| Crystal | Symmetry | Functional | Result | lab value |
|---|---|---|---|---|
| CsAgO | I4/mmm | r2SCAN+rVV10 | density 5.42 g/cm^3; cohesive energy (E_coh) 3.15 eV/atom | CsAgO (KAgO type, I-4): density 5.26 g/cm³ (X-ray density) |
| V4FeGe3 | I4/mcm | DFT-r2SCAN | density 7.16 g/cm^3; E_compound − E_competing phases -1 meV/atom; cohesive energy (E_coh) 4.72 eV/atom; density of states at the Fermi level 0.38 per eV per atom | - |
| Ta4MoOs3 | Im-3m | DFT-PBE | density 17.70 g/cm^3; E_compound − E_competing phases 16 meV/atom; cohesive energy (E_coh) 8.32 eV/atom; density of states at the Fermi level 0.84 per eV per atom | - |
| zinc-blende cadmium telluride | - | r2SCAN+rVV10 | density 5.75 g/cm^3; E_compound − E_competing phases -287 meV/atom; cohesive energy (E_coh) 2.43 eV/atom | density 5.86 g/cm³ (300 K), cohesive energy 2.06 eV per atom (heats of formation) |
| AgOs3O9 | P6/mmm | DFT-PBEsol | density 8.04 g/cm^3; density of states at the Fermi level 0.48 per eV per atom | - |
| TlScTe2 | R-3m | DFT-PBE | density 6.52 g/cm^3; E_compound − E_competing phases -45 meV/atom; cohesive energy (E_coh) 3.67 eV/atom | - |
| TlBr (thallium bromide) | P-6m2 | vdW-DF-cx | density 6.71 g/cm^3; E_compound − E_competing phases 45 meV/atom | TlBr (Pm-3m): density 7.5 g/cm³ (298 K) |
| ordered Sc0.5Al0.5N | R-3m | DFT-r2SCAN | density 4.23 g/cm^3; E_compound − E_competing phases 182 meV/atom; cohesive energy (E_coh) 6.02 eV/atom | - |